Relaxed structures from a DFT study of O3 adsorbed on Co(0001), with a full layer of H in fcc hollows

They can include metastable forms and reference structures, such as a clean host or a free molecule. Learned potentials proposed many of the starting structures, and made any amorphous part.

A slab (Co64H16O3, net moment 115.3 μB), relaxed in r2SCAN+rVV10 with the first 32 atoms held:
83
Lattice="9.8533 0 0 -4.9267 8.5332 0 0 0 24" pbc="T T F"
Co 0 1.422 5
Co 2.463 1.422 5
Co 4.927 1.422 5
Co 7.39 1.422 5
Co -1.232 3.555 5
Co 1.232 3.555 5
Co 3.695 3.555 5
Co 6.158 3.555 5
Co -2.463 5.689 5
Co 0 5.689 5
Co 2.463 5.689 5
Co 4.927 5.689 5
Co -3.695 7.822 5
Co -1.232 7.822 5
Co 1.232 7.822 5
Co 3.695 7.822 5
Co 1.232 0.711 7.001
Co 3.695 0.711 7.001
Co 6.158 0.711 7.001
Co 8.622 0.711 7.001
Co 0 2.844 7.001
Co 2.463 2.844 7.001
Co 4.927 2.844 7.001
Co 7.39 2.844 7.001
Co -1.232 4.978 7.001
Co 1.232 4.978 7.001
Co 3.695 4.978 7.001
Co 6.158 4.978 7.001
Co -2.463 7.111 7.001
Co 0 7.111 7.001
Co 2.463 7.111 7.001
Co 4.927 7.111 7.001
Co 0.009 1.442 9.047
Co 2.435 1.418 9.049
Co 4.918 1.434 9.041
Co 7.37 1.433 9.041
Co -1.258 3.563 9.036
Co 1.22 3.572 9.027
Co 3.692 3.558 9.021
Co 6.143 3.557 9.04
Co -2.472 5.686 9.029
Co 2.443 5.691 9.028
Co 4.916 5.715 9.05
Co -1.234 7.831 9.029
Co 1.212 7.84 9.037
Co 3.683 7.805 9.046
Co -0.015 5.697 9.055
Co -3.699 7.825 9.077
H -4.864 8.497 10.259
Co 3.683 0.734 10.983
Co 6.126 0.731 11.05
Co 8.56 0.747 10.989
Co -0.047 2.905 10.981
Co 2.464 2.883 10.97
Co 4.907 2.856 11.029
Co 7.356 2.862 11.049
Co 1.205 4.993 11.034
Co 3.662 4.957 10.97
Co 6.133 4.975 10.983
Co -2.439 7.097 10.986
Co 2.388 7.121 10.981
Co -1.255 5.009 11.063
Co -0.038 7.115 11.062
Co 1.198 0.743 11.322
Co 4.882 7.124 11.321
H 3.646 2.143 11.922
H -1.248 2.165 11.924
H 1.242 2.325 11.878
H 2.442 4.279 11.93
H 4.893 4.303 11.922
H -3.605 6.348 11.907
H 3.534 6.294 11.877
H -2.376 8.481 11.909
H 2.429 8.532 11.925
H 4.908 0.014 11.951
H 6.13 2.15 11.98
H -0.025 4.303 11.966
H 7.368 4.276 11.951
H -1.25 6.41 12.02
H 1.188 6.404 11.966
O 0.881 0.802 13.237
O 4.682 7.357 13.239
O -4.528 8.301 13.972

A slab (Co64H16O3, net moment 114 μB), relaxed in r2SCAN+rVV10 with the first 32 atoms held:
83
Lattice="9.8533 0 0 -4.9267 8.5332 0 0 0 24" pbc="T T F"
Co 0 1.422 5
Co 2.463 1.422 5
Co 4.927 1.422 5
Co 7.39 1.422 5
Co -1.232 3.555 5
Co 1.232 3.555 5
Co 3.695 3.555 5
Co 6.158 3.555 5
Co -2.463 5.689 5
Co 0 5.689 5
Co 2.463 5.689 5
Co 4.927 5.689 5
Co -3.695 7.822 5
Co -1.232 7.822 5
Co 1.232 7.822 5
Co 3.695 7.822 5
Co 1.232 0.711 7.001
Co 3.695 0.711 7.001
Co 6.158 0.711 7.001
Co 8.622 0.711 7.001
Co 0 2.844 7.001
Co 2.463 2.844 7.001
Co 4.927 2.844 7.001
Co 7.39 2.844 7.001
Co -1.232 4.978 7.001
Co 1.232 4.978 7.001
Co 3.695 4.978 7.001
Co 6.158 4.978 7.001
Co -2.463 7.111 7.001
Co 0 7.111 7.001
Co 2.463 7.111 7.001
Co 4.927 7.111 7.001
Co 4.907 1.431 9.03
Co 7.352 1.439 9.021
Co -1.244 3.565 9.041
Co 3.663 3.557 9.04
Co 6.141 3.576 9.022
Co -2.481 5.7 9.037
Co -0.027 5.709 9.037
Co 2.442 5.698 9.029
Co 4.917 5.694 9.024
Co -3.711 7.839 9.04
Co -1.243 7.818 9.038
Co 3.672 7.813 9.022
Co -0.038 1.421 9.056
Co 2.451 1.42 9.066
Co 1.207 3.576 9.063
Co 1.215 7.833 9.056
H 1.201 2.135 10.192
Co 3.692 0.676 10.995
Co 8.527 0.677 10.951
Co 4.964 2.876 10.973
Co 7.351 2.863 10.989
Co -1.24 4.961 11.018
Co 1.181 5.019 10.995
Co 3.721 5.022 10.972
Co 6.143 4.99 11.02
Co -2.502 7.149 11.019
Co -0.01 7.128 11.046
Co 2.421 7.107 11.044
Co 4.907 7.103 10.986
Co 6.113 0.709 11.059
Co 2.481 2.878 11.132
Co 1.202 0.724 11.256
Co -0.023 2.85 11.25
H 3.823 2.094 11.827
H 2.476 4.427 11.837
H 6.154 2.14 11.948
H 8.468 2.1 11.89
H 4.895 4.267 11.934
H 7.37 4.27 11.936
H -1.263 6.401 11.907
H 3.68 6.424 11.929
H 6.132 6.41 11.934
H 4.806 8.446 11.897
H 2.479 0.011 12.031
H -0.004 4.31 12.03
H 1.204 6.41 11.984
H -0.02 8.532 12.001
H 2.398 8.513 11.969
O 0.534 1.76 12.849
O 2.479 2.861 13.251
O 1.451 2.286 13.818

A slab (Co64H16O3, net moment 114.3 μB), relaxed in r2SCAN+rVV10 with the first 32 atoms held:
83
Lattice="9.8533 0 0 -4.9267 8.5332 0 0 0 24" pbc="T T F"
Co 0 1.422 5
Co 2.463 1.422 5
Co 4.927 1.422 5
Co 7.39 1.422 5
Co -1.232 3.555 5
Co 1.232 3.555 5
Co 3.695 3.555 5
Co 6.158 3.555 5
Co -2.463 5.689 5
Co 0 5.689 5
Co 2.463 5.689 5
Co 4.927 5.689 5
Co -3.695 7.822 5
Co -1.232 7.822 5
Co 1.232 7.822 5
Co 3.695 7.822 5
Co 1.232 0.711 7.001
Co 3.695 0.711 7.001
Co 6.158 0.711 7.001
Co 8.622 0.711 7.001
Co 0 2.844 7.001
Co 2.463 2.844 7.001
Co 4.927 2.844 7.001
Co 7.39 2.844 7.001
Co -1.232 4.978 7.001
Co 1.232 4.978 7.001
Co 3.695 4.978 7.001
Co 6.158 4.978 7.001
Co -2.463 7.111 7.001
Co 0 7.111 7.001
Co 2.463 7.111 7.001
Co 4.927 7.111 7.001
Co 4.907 1.444 9.041
Co 7.369 1.447 9.042
Co -1.247 3.569 9.028
Co 3.667 3.569 9.028
Co 6.138 3.577 9.047
Co -2.492 5.713 9.036
Co 4.91 5.711 9.035
Co -3.718 7.847 9.039
Co -1.259 7.832 9.04
Co 1.21 7.847 9.043
Co 3.679 7.833 9.041
Co -0.013 1.44 9.061
Co 2.435 1.439 9.063
Co 1.21 3.59 9.084
Co -0.004 5.693 9.063
Co 2.423 5.694 9.065
Co 3.712 0.703 10.997
Co 6.137 0.721 11.043
Co 8.565 0.702 10.997
Co 4.907 2.865 11.017
Co 7.368 2.864 11.023
Co -1.296 5.003 10.99
Co 3.714 5.001 10.991
Co 6.134 4.988 11.032
Co -2.483 7.129 11.024
Co -0.038 7.14 11.009
Co 2.459 7.137 11.007
Co 4.904 7.127 11.025
Co 1.207 0.723 11.127
Co -0.026 2.826 11.055
Co 2.443 2.83 11.058
Co 1.21 5.003 11.22
H 3.723 2.111 11.93
H 8.55 2.109 11.935
H 6.139 2.155 11.944
H -0.16 4.265 11.886
H 2.58 4.269 11.889
H -1.24 6.395 11.945
H 3.662 6.389 11.943
H 6.137 6.42 11.943
H 1.212 6.539 11.918
H 4.92 0.007 11.971
H 7.363 0.007 11.96
H 4.905 4.284 11.96
H 7.365 4.285 11.96
H -2.429 8.521 11.955
H 4.848 8.517 11.959
O 1.218 2.181 12.357
H 1.213 3.046 13.481
O 1.202 4.948 13.517
O 1.208 3.82 14.2

A slab (Co64H16O3, net moment 115.6 μB), relaxed in r2SCAN+rVV10 with the first 32 atoms held:
83
Lattice="9.8533 0 0 -4.9267 8.5332 0 0 0 24" pbc="T T F"
Co 0 1.422 5
Co 2.463 1.422 5
Co 4.927 1.422 5
Co 7.39 1.422 5
Co -1.232 3.555 5
Co 1.232 3.555 5
Co 3.695 3.555 5
Co 6.158 3.555 5
Co -2.463 5.689 5
Co 0 5.689 5
Co 2.463 5.689 5
Co 4.927 5.689 5
Co -3.695 7.822 5
Co -1.232 7.822 5
Co 1.232 7.822 5
Co 3.695 7.822 5
Co 1.232 0.711 7.001
Co 3.695 0.711 7.001
Co 6.158 0.711 7.001
Co 8.622 0.711 7.001
Co 0 2.844 7.001
Co 2.463 2.844 7.001
Co 4.927 2.844 7.001
Co 7.39 2.844 7.001
Co -1.232 4.978 7.001
Co 1.232 4.978 7.001
Co 3.695 4.978 7.001
Co 6.158 4.978 7.001
Co -2.463 7.111 7.001
Co 0 7.111 7.001
Co 2.463 7.111 7.001
Co 4.927 7.111 7.001
Co 4.91 1.441 9.038
Co 7.368 1.445 9.038
Co -1.244 3.562 9.027
Co 3.669 3.562 9.027
Co 6.14 3.572 9.041
Co -2.488 5.709 9.03
Co 4.911 5.707 9.031
Co -3.716 7.843 9.036
Co -1.263 7.832 9.029
Co 3.686 7.833 9.031
Co 1.211 7.854 9.037
Co -0.01 1.443 9.054
Co 2.435 1.443 9.055
Co 1.211 3.609 9.11
Co 0.007 5.693 9.064
Co 2.415 5.693 9.066
Co 3.714 0.7 10.992
Co 6.137 0.719 11.047
Co 8.561 0.698 10.991
Co 4.905 2.864 11.015
Co 7.372 2.861 11.021
Co -1.276 4.981 10.972
Co 3.695 4.981 10.976
Co 6.134 4.986 11.033
Co -2.49 7.12 11.013
Co -0.025 7.144 10.99
Co 2.447 7.138 10.987
Co 4.91 7.118 11.014
Co 1.207 0.701 11.113
Co -0.023 2.82 11.071
Co 2.438 2.827 11.072
Co 1.21 5.018 11.523
H 3.723 2.108 11.928
H 8.548 2.101 11.935
H 6.139 2.155 11.94
H -0.204 4.207 11.931
H 2.622 4.211 11.938
H 7.358 4.283 11.95
H -1.23 6.393 11.899
H 3.652 6.387 11.902
H 6.138 6.411 11.948
H -2.427 8.508 11.942
H 4.845 8.506 11.945
H 4.912 0.011 11.971
H 7.37 0.011 11.956
H 4.914 4.283 11.951
H 1.213 6.634 11.966
O 1.218 2.135 12.327
O 1.202 5.044 13.421
H 1.204 3.143 13.549
O 1.197 3.914 14.196

A slab (Co64H16O3, net moment 95 μB), relaxed in rev-vdW-DF2 with the first 32 atoms held:
83
Lattice="9.8918 0 0 -4.9459 8.5665 0 0 0 24.0936" pbc="T T F"
Co 0 1.428 5.02
Co 2.473 1.428 5.02
Co 4.946 1.428 5.02
Co 7.419 1.428 5.02
Co -1.237 3.569 5.02
Co 1.237 3.569 5.02
Co 3.709 3.569 5.02
Co 6.182 3.569 5.02
Co -2.473 5.711 5.02
Co 0 5.711 5.02
Co 2.473 5.711 5.02
Co 4.946 5.711 5.02
Co -3.709 7.853 5.02
Co -1.237 7.853 5.02
Co 1.237 7.853 5.02
Co 3.709 7.853 5.02
Co 1.237 0.714 7.028
Co 3.709 0.714 7.028
Co 6.182 0.714 7.028
Co 8.656 0.714 7.028
Co 0 2.855 7.028
Co 2.473 2.855 7.028
Co 4.946 2.855 7.028
Co 7.419 2.855 7.028
Co -1.237 4.997 7.028
Co 1.237 4.997 7.028
Co 3.709 4.997 7.028
Co 6.182 4.997 7.028
Co -2.473 7.139 7.028
Co 0 7.139 7.028
Co 2.473 7.139 7.028
Co 4.946 7.139 7.028
Co -0.029 1.41 9.026
Co 2.501 1.411 9.029
Co 7.415 1.428 9.049
Co -1.238 3.57 9.044
Co 1.237 3.603 9.026
Co 3.71 3.57 9.046
Co 6.183 3.569 9.045
Co -2.473 5.711 9.044
Co -0.002 5.714 9.049
Co 2.476 5.714 9.049
Co 4.948 5.71 9.045
Co 3.708 7.849 9.05
Co -3.709 7.852 9.047
Co 1.236 7.853 9.048
Co 4.948 1.429 9.051
Co -1.236 7.85 9.05
H 1.237 2.14 9.955
Co 3.745 0.693 11.028
Co 6.181 0.712 11.037
Co 8.617 0.691 11.027
Co 4.946 2.857 11.021
Co 7.418 2.856 11.019
Co -1.239 4.998 11.017
Co 1.238 5.042 11.025
Co 3.711 4.997 11.02
Co 6.183 4.997 11.024
Co -2.474 7.138 11.021
Co 0.001 7.14 11.037
Co 2.47 7.141 11.034
Co 4.946 7.138 11.022
Co 1.237 0.72 11.156
Co 0.003 2.852 11.151
Co 2.468 2.853 11.154
H 6.18 2.152 11.944
H -2.471 4.283 11.941
H 4.942 4.285 11.943
H -1.245 6.42 11.945
H 3.712 6.421 11.944
H 6.18 6.427 11.943
H 3.746 2.142 11.969
H 8.614 2.141 11.966
H -0.025 4.317 11.954
H 2.491 4.315 11.965
H 1.232 6.445 11.975
H -2.455 8.535 11.969
H 4.923 8.538 11.969
H 0.005 8.563 11.975
H 2.457 8.561 11.977
O 1.228 2.148 12.329
O 1.315 4.775 14.476
O 0.378 4.075 14.828

A slab (Co64H16O3, net moment 97.3 μB), relaxed in vdW-DF2 with the first 32 atoms held:
83
Lattice="10.2031 0 0 -5.1016 8.8362 0 0 0 24.852" pbc="T T F"
Co 0 1.472 5.178
Co 2.55 1.472 5.178
Co 5.102 1.472 5.178
Co 7.652 1.472 5.178
Co -1.276 3.681 5.178
Co 1.276 3.681 5.178
Co 3.826 3.681 5.178
Co 6.377 3.681 5.178
Co -2.55 5.891 5.178
Co 0 5.891 5.178
Co 2.55 5.891 5.178
Co 5.102 5.891 5.178
Co -3.826 8.1 5.178
Co -1.276 8.1 5.178
Co 1.276 8.1 5.178
Co 3.826 8.1 5.178
Co 1.276 0.736 7.25
Co 3.826 0.736 7.25
Co 6.377 0.736 7.25
Co 8.928 0.736 7.25
Co 0 2.945 7.25
Co 2.55 2.945 7.25
Co 5.102 2.945 7.25
Co 7.652 2.945 7.25
Co -1.276 5.155 7.25
Co 1.276 5.155 7.25
Co 3.826 5.155 7.25
Co 6.377 5.155 7.25
Co -2.55 7.363 7.25
Co 0 7.363 7.25
Co 2.55 7.363 7.25
Co 5.102 7.363 7.25
Co -0.035 1.453 9.311
Co 2.582 1.454 9.314
Co 5.104 1.474 9.336
Co 7.647 1.473 9.336
Co -1.278 3.683 9.332
Co 1.275 3.722 9.311
Co 3.828 3.684 9.332
Co 6.377 3.682 9.326
Co -2.552 5.891 9.326
Co -0.003 5.895 9.336
Co 2.552 5.895 9.337
Co 5.102 5.89 9.327
Co -3.827 8.097 9.331
Co -1.275 8.097 9.337
Co 1.273 8.101 9.335
Co 3.823 8.097 9.337
H 1.278 2.208 10.178
Co 3.865 0.715 11.378
Co 6.375 0.734 11.391
Co 8.883 0.712 11.379
Co 5.1 2.949 11.369
Co 7.65 2.948 11.368
Co -1.279 5.155 11.369
Co 1.274 5.205 11.379
Co 3.826 5.154 11.37
Co 6.375 5.155 11.37
Co -2.555 7.362 11.369
Co 0.001 7.366 11.392
Co 2.543 7.368 11.388
Co 5.102 7.363 11.37
Co 1.27 0.727 11.514
Co -0.01 2.951 11.519
Co 2.558 2.953 11.516
H 3.863 2.219 12.289
H 6.37 2.218 12.262
H 8.882 2.212 12.291
H 5.099 4.422 12.261
H 7.647 4.421 12.257
H -0.026 4.456 12.291
H 2.567 4.456 12.294
H -1.288 6.629 12.263
H 1.27 6.648 12.306
H 3.828 6.626 12.259
H 6.373 6.628 12.261
H -2.541 8.799 12.283
H 0.009 8.83 12.3
H 2.53 8.83 12.306
H 5.077 8.803 12.294
O 1.269 2.213 12.673
O 3.701 1.059 14.839
O 2.56 0.712 15.171

A slab (Co64H16O3, net moment 98.4 μB), relaxed in rev-vdW-DF2 with the first 32 atoms held:
83
Lattice="9.8918 0 0 -4.9459 8.5665 0 0 0 24.0936" pbc="T T F"
Co 0 1.428 5.02
Co 2.473 1.428 5.02
Co 4.946 1.428 5.02
Co 7.419 1.428 5.02
Co -1.237 3.569 5.02
Co 1.237 3.569 5.02
Co 3.709 3.569 5.02
Co 6.182 3.569 5.02
Co -2.473 5.711 5.02
Co 0 5.711 5.02
Co 2.473 5.711 5.02
Co 4.946 5.711 5.02
Co -3.709 7.853 5.02
Co -1.237 7.853 5.02
Co 1.237 7.853 5.02
Co 3.709 7.853 5.02
Co 1.237 0.714 7.028
Co 3.709 0.714 7.028
Co 6.182 0.714 7.028
Co 8.656 0.714 7.028
Co 0 2.855 7.028
Co 2.473 2.855 7.028
Co 4.946 2.855 7.028
Co 7.419 2.855 7.028
Co -1.237 4.997 7.028
Co 1.237 4.997 7.028
Co 3.709 4.997 7.028
Co 6.182 4.997 7.028
Co -2.473 7.139 7.028
Co 0 7.139 7.028
Co 2.473 7.139 7.028
Co 4.946 7.139 7.028
Co 0.004 1.429 9.048
Co 4.946 1.429 9.038
Co 7.417 1.428 9.038
Co -1.231 3.563 9.036
Co 3.704 3.563 9.036
Co 6.183 3.569 9.037
Co -2.473 5.71 9.033
Co 4.948 5.71 9.034
Co -1.243 7.85 9.036
Co 3.715 7.848 9.037
Co -3.709 7.854 9.037
Co 1.236 7.857 9.04
Co 2.468 1.43 9.05
Co 1.236 3.597 9.089
Co 0.026 5.699 9.065
Co 2.448 5.699 9.067
Co 3.737 0.692 11.003
Co 6.181 0.716 11.031
Co 8.625 0.692 11.003
Co 4.95 2.854 11.01
Co 7.415 2.853 11.011
Co -1.249 4.998 10.988
Co 3.726 4.999 10.99
Co 6.185 4.998 11.013
Co -2.473 7.132 11.012
Co 4.945 7.13 11.013
Co -0.01 7.154 10.998
Co 2.481 7.155 11
Co 1.235 0.715 11.091
Co 0.006 2.834 11.086
Co 2.466 2.833 11.083
Co 1.241 5.029 11.507
H 3.743 2.121 11.932
H 8.616 2.12 11.933
H 6.179 2.151 11.943
H 4.952 4.289 11.929
H 7.411 4.287 11.928
H -1.226 6.41 11.925
H 3.696 6.412 11.928
H 6.179 6.425 11.939
H -2.441 8.533 11.939
H 4.908 8.532 11.939
H 4.937 0.006 11.954
H 7.417 0.006 11.957
H -0.199 4.203 11.963
H 2.67 4.198 11.963
H 1.23 6.651 11.97
O 1.232 2.142 12.287
O 1.236 5.082 13.409
H 1.249 3.163 13.58
O 1.261 3.947 14.216

A slab (Co64H16O3, net moment 100.4 μB), relaxed in vdW-DF2 with the first 32 atoms held:
83
Lattice="10.2031 0 0 -5.1016 8.8362 0 0 0 24.852" pbc="T T F"
Co 0 1.472 5.178
Co 2.55 1.472 5.178
Co 5.102 1.472 5.178
Co 7.652 1.472 5.178
Co -1.276 3.681 5.178
Co 1.276 3.681 5.178
Co 3.826 3.681 5.178
Co 6.377 3.681 5.178
Co -2.55 5.891 5.178
Co 0 5.891 5.178
Co 2.55 5.891 5.178
Co 5.102 5.891 5.178
Co -3.826 8.1 5.178
Co -1.276 8.1 5.178
Co 1.276 8.1 5.178
Co 3.826 8.1 5.178
Co 1.276 0.736 7.25
Co 3.826 0.736 7.25
Co 6.377 0.736 7.25
Co 8.928 0.736 7.25
Co 0 2.945 7.25
Co 2.55 2.945 7.25
Co 5.102 2.945 7.25
Co 7.652 2.945 7.25
Co -1.276 5.155 7.25
Co 1.276 5.155 7.25
Co 3.826 5.155 7.25
Co 6.377 5.155 7.25
Co -2.55 7.363 7.25
Co 0 7.363 7.25
Co 2.55 7.363 7.25
Co 5.102 7.363 7.25
Co 0.004 1.472 9.334
Co 2.544 1.474 9.338
Co 5.102 1.474 9.323
Co 7.649 1.473 9.321
Co -1.267 3.676 9.321
Co 3.817 3.676 9.322
Co 6.377 3.681 9.318
Co -2.553 5.89 9.316
Co 0.032 5.878 9.35
Co 5.104 5.889 9.318
Co -3.827 8.104 9.319
Co -1.282 8.096 9.323
Co 1.275 8.105 9.328
Co 3.831 8.093 9.323
Co 1.275 3.71 9.366
Co 2.519 5.877 9.354
Co -1.283 5.158 11.334
Co 3.838 5.158 11.338
Co 3.859 0.713 11.354
Co 6.377 0.741 11.381
Co 8.893 0.713 11.352
Co 0.003 2.927 11.444
Co 2.549 2.925 11.444
Co 5.103 2.946 11.36
Co 7.651 2.946 11.358
Co 6.379 5.155 11.363
Co -2.556 7.359 11.362
Co -0.005 7.377 11.355
Co 2.552 7.379 11.358
Co 5.103 7.357 11.362
Co 1.273 0.721 11.456
Co 1.284 5.211 12.06
H 5.111 4.419 12.246
H 7.641 4.418 12.243
H -1.274 6.622 12.238
H 3.817 6.62 12.241
H 5.098 0.016 12.276
H 7.646 0.015 12.279
H 3.864 2.195 12.254
H 6.374 2.221 12.258
H 8.885 2.194 12.251
H -0.178 4.345 12.284
H 2.732 4.339 12.293
H 6.372 6.625 12.26
H 1.269 6.873 12.344
H -2.517 8.799 12.265
H 5.059 8.797 12.266
O 1.27 2.206 12.632
O 1.273 5.239 13.952
H 1.288 3.29 14.117
O 1.3 4.039 14.768

A slab (Co64H16, net moment 98.7 μB), relaxed in rev-vdW-DF2 with the first 32 atoms held:
80
Lattice="9.8918 0 0 -4.9459 8.5665 0 0 0 24.0936" pbc="T T F"
Co 0 1.428 5.02
Co 2.473 1.428 5.02
Co 4.946 1.428 5.02
Co 7.419 1.428 5.02
Co -1.237 3.569 5.02
Co 1.237 3.569 5.02
Co 3.709 3.569 5.02
Co 6.182 3.569 5.02
Co -2.473 5.711 5.02
Co 0 5.711 5.02
Co 2.473 5.711 5.02
Co 4.946 5.711 5.02
Co -3.709 7.853 5.02
Co -1.237 7.853 5.02
Co 1.237 7.853 5.02
Co 3.709 7.853 5.02
Co 1.237 0.714 7.028
Co 3.709 0.714 7.028
Co 6.182 0.714 7.028
Co 8.656 0.714 7.028
Co 0 2.855 7.028
Co 2.473 2.855 7.028
Co 4.946 2.855 7.028
Co 7.419 2.855 7.028
Co -1.237 4.997 7.028
Co 1.237 4.997 7.028
Co 3.709 4.997 7.028
Co 6.182 4.997 7.028
Co -2.473 7.139 7.028
Co 0 7.139 7.028
Co 2.473 7.139 7.028
Co 4.946 7.139 7.028
Co -0.029 1.412 9.021
Co 2.499 1.412 9.02
Co 1.236 3.602 9.021
Co 4.947 1.428 9.055
Co 7.415 1.428 9.054
Co -1.248 3.576 9.05
Co 3.718 3.576 9.051
Co 6.181 3.569 9.055
Co -2.473 5.713 9.055
Co -0.002 5.714 9.054
Co 2.472 5.715 9.054
Co 4.944 5.712 9.055
Co -3.711 7.842 9.051
Co -1.236 7.852 9.055
Co 1.235 7.853 9.051
Co 3.706 7.851 9.054
H 1.233 2.143 10.125
Co 1.235 0.677 11.021
Co 3.704 0.717 11.047
Co 6.182 0.714 11.032
Co 8.657 0.717 11.046
Co -0.034 2.875 11.019
Co 2.504 2.875 11.021
Co 4.944 2.856 11.044
Co 7.418 2.856 11.043
Co -1.237 4.997 11.043
Co 1.235 4.995 11.046
Co 3.707 4.998 11.042
Co 6.181 4.998 11.037
Co -2.474 7.14 11.044
Co 0 7.139 11.032
Co 2.471 7.14 11.034
Co 4.944 7.141 11.042
H -0.004 0.02 11.975
H 2.469 0.019 11.976
H 4.94 0.003 11.955
H 7.415 0.002 11.959
H -1.227 2.135 11.974
H 3.691 2.136 11.976
H 6.179 2.141 11.961
H 0.01 4.278 11.974
H 2.453 4.277 11.975
H 4.943 4.288 11.961
H 7.412 4.287 11.961
H -1.237 6.429 11.961
H 1.233 6.428 11.959
H 3.703 6.428 11.961
H 6.177 6.425 11.961
